isolated Cu adatom at an Mg-alloyed B-type step edge on Cu(111) (Mg in alternate edge sites) by transition-state theory on PBEsol with r²SCAN+rVV10's prefactor (remark: the same calculation in r2SCAN+rVV10 missed its lab check on barriers; the adatom is metastable, as it's lower once it enters or rearranges the surface; the added element's arrangement is assumed) => hopping rate per path along the step edge, at its foot, at 25 °C 60000 s⁻¹, hopping rate per path along the step edge, at its foot, at 100 °C 2.1e+06 s⁻¹, hopping rate per path along the step edge, at its foot, at 250 °C 1.2e+08 s⁻¹, hopping rate per path along the step edge, at its foot, at 400 °C 1.1e+09 s⁻¹